{"formula": "ZnInGaO4", "sg": "R3m", "case": "Na on In's site, ordered model, neutral, 1e20 defects/cm³, averaged over directions", "xc": "r²SCAN + T-matrix and Boltzmann transport", "remark": "this method missed its lab check; the real, disordered material conducts heat much less well; probably a little high, from the phonon mesh", "relative decrease in lattice thermal conductivity κ_L at 300 K [%]": 33, "300 K thermal resistivity rise due to defects [m K/kW]": 21}
{"formula": "Pca2₁ HfO2 with 12.5% Gd on cation sites, compensated by vacancies on 3.12% of O sites", "case": "ε = +2% (biaxial), (001) film, Hf28Gd4O62 SQS supercell, uniform P reversal, spacer and polar layers trading places", "xc": "GGA-PBEsol", "remark": "not checked against measurements", "activation barrier for ferroelectric switching [meV per formula unit]": 39.2, "energy of the polarization-reversed state with respect to the starting state, for a fixed dopant arrangement [meV per formula unit]": 30.1, "½ΔP on switching, c-axis component [μC/cm²]": 34.1}
{"formula": "monoclinic HfO2", "sg": "P21/c", "case": "magnesium–hydrogen defect pair (Mg_Hf–H_i), M_tot = 1 μ_B at q = -2, M_tot = 0 μ_B at q = -3, metastable state at q = -2", "xc": "DD-r²SCAN + one-dimensional multiphonon theory with HSE06 coupling", "remark": "one charge is never the lowest (negative U); the pair isn't bound at some charges; one vibration describes it poorly; the carrier changes its orbital on the way; from an extrapolated curve; such values missed their lab check badly, and real capture can be far faster", "σ_n (direct multiphonon, 300 K, q = -2) [cm²]": 4.1e-19}
{"formula": "gaseous AlCl(OiPr)", "case": "name: chloro(isopropoxo)aluminium", "xc": "binary-encounter-Bethe (BEB) theory on Hartree-Fock orbitals with an ωB97M-V threshold", "remark": "this method missed its lab check", "maximum total electron-impact ionization cross section [Å²]": 15.0}
{"formula": "the reactant complex of the gas-phase protolysis CuI + CH3CH(CH3)OH → Cu(CH3CH(CH3)O) + HI", "case": "singlet", "xc": "PW6B95-D3(BJ)//ωB97X-D3(BJ)", "remark": "not checked against measurements", "enthalpy at 298 K with respect to the infinitely separated reactants [kJ mol⁻¹]": -113.3}
{"formula": "amorphous In-Zn-O with In:Zn = 1:5", "case": "In atom (bonded to 4 O; to 5 O without the defect; 2.71 Å from the defect) at an O vacancy (charge +2; the missing O was bonded to 3 In and 1 Zn; nearest metals In at 2.3 Å, In at 2.4 Å, In at 2.7 Å, Zn at 2.8 Å and Zn at 3.2 Å)", "xc": "HSE06 on r²SCAN geometries", "remark": "such values missed their lab check, which had only other elements; a learned potential made the glass", "quadrupole coupling constant C_Q of ¹¹⁵In [MHz]": 225}
{"formula": "cluster of 5 Bi atoms on the bare InP(110) surface", "case": "putative global minimum, unreacted with the surface", "xc": "r²SCAN+rVV10", "remark": "this method missed its lab check; may include a change of the surface itself", "energy gain per atom on clustering of isolated adatoms (positive if clustering is favorable) [eV]": 0.67, "reaction energy for cluster(N) → cluster(N−1) + isolated adatom, all adsorbed [eV]": 0.41, "E_b/n relative to isolated gas-phase atoms (positive = bound) [eV]": 2.53, "energy cost of dividing into two surface-bound clusters with 3 and 2 atoms [eV]": 1.39}
{"formula": "gas-phase reaction Sn(OAc)2 → Sn(OAc) + OAc", "xc": "a collision-limit estimate on ωB97M(2)//PBE0-D3(BJ)", "remark": "not checked against measurements", "upper-bound log10 k(p→∞) at 200 °C, with k in s⁻¹": -26.5, "upper-bound log10 k(p→∞) at 300 °C, with k in s⁻¹": -18.6, "upper-bound log10 k(p→∞) at 400 °C, with k in s⁻¹": -13.0}